DFT results

[HSE06 on r²SCAN geometries] a-InGaZnO4 (cooling rate 270 K/ps), O atom (bonded to 2 Ga and 1 Zn; 2.82 Å from the defect) at interstitial H (charge -1; as H on metal; nearest metals Ga at 1.7 Å, In at 2.0 Å, In at 2.7 Å, Ga at 3.1 Å and Ga at 3.1 Å) (remark: such values missed their lab check; a learned potential made the glass; usually not the lowest form at this charge; the sign means little, as η is near 1): ¹⁷O quadrupole coupling constant (C_Q) = -4.41 MHz
[rev-vdW-DF2//r²SCAN+rVV10] dried a-SiO2 with strained, exposed Si sites and 1.4 free OH/nm², reaction [C6H6N]* + Ru(tmm)(CO)3 → [C6H6N]Ru(tmm)(CO)2* + CO (Ru(tmm)(CO)3 = tricarbonyl(trimethylenemethane)ruthenium) at a full inhibitor layer of aniline (bound by aniline → C6H6N* + H*; 1.4 per nm²), less one molecule per cell,, supercell area of 1.45 nm² (remark: not checked against measurements; one patch of a glass that a learned potential made; the slab has a lower form): ΔEr for forming the adsorbed products from the non-interacting reactants = 1.38 eV
[r²SCAN on r²SCAN+rVV10 geometries] bare alpha-Al2O3 (0001), N atom (bonded to 3 H, and to Al of the surface) of intact adsorbed NH3, surface concentration Γ = 0.73 nm⁻²: initial-state Bader charge of N (no core hole) = -1.33 e, final-state partial charge on N from Bader analysis, including the charge of the core hole = -1.31 e, Bader electron gain ΔN of the adsorbate in response to core ionization (overestimates the transferred charge) = 0.11
[r²SCAN+rVV10] free-standing (211) slab of antipolar orthorhombic (Pbca) HfO2 with 5 cation layers, hkl in the 10.0 × 5.2 × 5.0 Å cell setting, 4 H2O/89 Å² adsorbed on each face (remark: not checked against measurements; sensitive to the arrangement of H; the k-mesh can miss a band edge): depth of the bulk conduction band minimum below the higher of the two surface vacuum levels = 1.90 eV, electron affinity (EA) based on the bulk conduction band edge, on the side where the vacuum level is lower = 1.70 eV